Calculated properties

ZnRu (Pm-3m, no. 221) was studied in r2SCAN meta-GGA, where its D(E) averaged from about 0.2 eV below to about 0.2 eV above E_F equals 0.732 states/eV per atom, its mean magnitude of the group velocity on the Fermi surface equals 5.352 10⁵ m/s, its spin polarization P close to the Fermi level equals -53.27 % and its largest on-site spin moment equals 1.146 μ_B. Ir4AgPt2Ru (R-3m, no. 166) was studied in GAM, where its magnetic moment equals 0.61 μB per atom.